## Sc₂Ru₃Co in R3̄m, neutral Sc-on-Ru antisite defect (Sc_Ru), 24-atom simulation cell
HSE06 results
D(E) averaged from about 0.4 eV below to about 0.4 eV above E_F: 0.483 states/eV per atom
spin polarization ratio near the Fermi energy: -11.40 %
net μ_spin per cell: 3.438 μ_B
maximum site-projected spin moment: 1.868 μ_B

## Cu₄SnGeTe₆ in Cm
PBEsol results
D(E) averaged from about 0.4 eV below to about 0.4 eV above E_F: 0.235 states/eV per atom
formation energy referenced to the Cm phases of Cu₂SnTe₃ and Cu₂GeTe₃: 2.461 meV per atom

## Ca₂BiSb in R3m, neutral Bi self-interstitial (Biᵢ), 32-atom simulation cell
HSE12s results
D(E) averaged from about 0.4 eV below to about 0.4 eV above E_F: 0.222 states/eV per atom

## CrCoNi₂S₄ in P4̄2m
r2SCAN results
remark: doubtful
D(E) averaged from about 0.4 eV below to about 0.4 eV above E_F: 0.503 states/eV per atom
spin polarization ratio near the Fermi energy: -30.25 %
maximum site-projected spin moment: 1.864 μ_B
formation energy referenced to the P4̄3m phases of CrNi₃S₄ and CrCo₃S₄: -45.06 meV per atom

## Ca₂Cu₃AlGe₄ in P4̄m2
HSEsol results
D(E) averaged from about 0.4 eV below to about 0.4 eV above E_F: 0.218 states/eV per atom

## Hf4CuSi in P4/mcc, neutral Hf vacancy, 24-atom cell
HSE06 results
D(E) averaged from about 0.4 eV below to about 0.4 eV above E_F: 0.725 states/eV per atom

## SnGeSi4 in P-3m1, neutral Si vacancy (site 3 of 4), 36-atom cell
HSE06 results
D(E) averaged from about 0.4 eV below to about 0.4 eV above E_F: 0.152 states/eV per atom

## SrPt₂As₂ in P2₁/c, (010) face, 8.9 Å slab
LDA+SOC results
D(E) averaged from about 0.4 eV below to about 0.4 eV above E_F: 0.483 states/eV per atom

## Mn₂FeCo in I4̄m2, neutral Fe-site vacancy (V_Fe), 32-atom simulation cell
PBEsol results
remark: doubtful
D(E) averaged from about 0.4 eV below to about 0.4 eV above E_F: 1.148 states/eV per atom
spin polarization ratio near the Fermi energy: -1.16 %
net μ_spin per cell: 11.48 μ_B
maximum site-projected spin moment: 2.025 μ_B

## Nb₆CP₂ in C2/m
optB88-vdW results
D(E) averaged from about 0.4 eV below to about 0.4 eV above E_F: 0.473 states/eV per atom

## Nb₄Mn₄Ru₄Al₃Ga in P4̄3m
PBEsol results
D(E) averaged from about 0.4 eV below to about 0.4 eV above E_F: 0.852 states/eV per atom
spin polarization ratio near the Fermi energy: -59.62 %
maximum site-projected spin moment: 0.911 μ_B
formation energy referenced to the F4̄3m phases of NbMnRuGa and NbMnRuAl: -0.299 meV per atom

## Nb4CoAs in P4/mcc, neutral As-on-Nb antisite, 24-atom cell
r2SCAN results
D(E) averaged from about 0.4 eV below to about 0.4 eV above E_F: 0.737 states/eV per atom

## La₂PtSi₂ in C2/m
BEEF-vdW results
D(E) averaged from about 0.4 eV below to about 0.4 eV above E_F: 0.662 states/eV per atom

## Ba3Hf2VO9 in P-3m1
r2SCAN results
remark: doubtful
D(E) averaged from about 0.4 eV below to about 0.4 eV above E_F: 0.109 states/eV per atom

## LaPd₅P in P4/mmm, Se dopant on a P site (Se_P), 1 of 4 replaced
r2SCAN results
D(E) averaged from about 0.4 eV below to about 0.4 eV above E_F: 0.364 states/eV per atom

## ordered LaIn₀.₂Al₀.₈ in P4/mmm, neutral La-site vacancy (V_La) (site 3 of 3), 40-atom simulation cell
r2SCAN results
D(E) averaged from about 0.4 eV below to about 0.4 eV above E_F: 0.602 states/eV per atom

## GdV4Mn3O12 in Im-3, Co substituting for Mn, 1 in 6
r2SCAN results
D(E) averaged from about 0.4 eV below to about 0.4 eV above E_F: 0.364 states/eV per atom
spin polarization ratio near the Fermi energy: 96.52 %
net μ_spin per cell: 52 μ_B
maximum site-projected spin moment: 7.013 μ_B

## TaW₃SSe₇ in Cm, Te dopant on a Se site (Te_Se) (site 4 of 7), 7.14% Te-doped
r2SCAN results
remark: doubtful: the cells may differ in a second way, such as a distortion that only some of them made, so their differences needn't come from the stated change
D(E) averaged from about 0.4 eV below to about 0.4 eV above E_F: 0.209 states/eV per atom

## Y₂Rh₃Si in P6₃/mmc, neutral Rh-site vacancy (V_Rh), 36-atom simulation cell
r2SCAN results
D(E) averaged from about 0.4 eV below to about 0.4 eV above E_F: 0.511 states/eV per atom

## Mo₃VS₄Te₄ in Pm
WC results
D(E) averaged from about 0.4 eV below to about 0.4 eV above E_F: 0.367 states/eV per atom

## Y₂Co₄GaGe₃ in C222, Sn dopant on a Ge site (Sn_Ge) (4-fold site), 1 of 9 replaced
GAM results
D(E) averaged from about 0.4 eV below to about 0.4 eV above E_F: 0.824 states/eV per atom

## Nb3S4 in P63/m, Ta substituting for Nb, 1 in 12
PBEsol results
D(E) averaged from about 0.4 eV below to about 0.4 eV above E_F: 0.399 states/eV per atom

## PuSi in Pnma, Ge substituting for Si, 12.5% Ge
PBEsol results
D(E) averaged from about 0.4 eV below to about 0.4 eV above E_F: 2.738 states/eV per atom
spin polarization ratio near the Fermi energy: 82.25 %
net μ_spin per cell: 46.18 μ_B
maximum site-projected spin moment: 4.962 μ_B

## InCuGa₂O₄ in C2/m, neutral Cu-site vacancy (V_Cu), 32-atom simulation cell
r²SCAN+SOC results
D(E) averaged from about 0.4 eV below to about 0.4 eV above E_F: 0.118 states/eV per atom